Simulation summary

According to r²SCAN+rVV10, NaGe2N3 (Cmc21) has a volume of 12.2 Å³ per atom.